Calculated properties

## cubic Sn$_4$Ni$_3$PbO$_{12}$ (Im-3, no. 204)
PBE+U results
maximum site-projected spin moment: 1.790 μ_B

## monoclinic CuNa$_2$F$_4$ (P2$_1$/c, no. 14), +3% uniaxial strain along [010], other dimensions held
SCAN results
maximum site-projected spin moment: 0.775 μ_B

## monoclinic VTiHf$_2$O$_8$ (P2/m, no. 10), +4.5% shear strain between [001] and [010]
rSCAN results
maximum site-projected spin moment: 1.020 μ_B

## orthorhombic Co$_2$V$_8$O$_{15}$F$_5$ (Amm2, no. 38)
DFT-r2SCAN results
maximum site-projected spin moment: 2.610 μ_B

## cubic Pt$_2$Mn$_4$C (Fd-3m, no. 227)
DFT-PBE results
maximum site-projected spin moment: 3.190 μ_B

## monoclinic CoScNa$_2$F$_7$ (C2/m, no. 12)
PBE+U results
maximum site-projected spin moment: 2.790 μ_B

## LiCaTiH6 (F-43m)
WC results
maximum site-projected spin moment: 0.493 μ_B

## ilmenite-type NiMnO$_3$
DFT-r2SCAN results
maximum site-projected spin moment: 2.725 μ_B
expt.: ordered moment = 2.2 μB (for Mn, neutron diffraction)